Computed values

| compound | symmetry | system | method | E_vac − EF [eV] |
|---|---|---|---|---|
| WMo(1 1 3) surface | Cmmm | - | r2SCAN | 4.2 |
| NbO2 | P21/c | (010) surface | r2SCAN+rVV10 | 4.7 |
| Fe₂Al₂SiB₆(0 6 1) surface | Cmmm | - | PBEsol | 4.7 |
| MnFeSi₂(1 1 0) surface | Fm-3m | - | r2SCAN | 4.6 |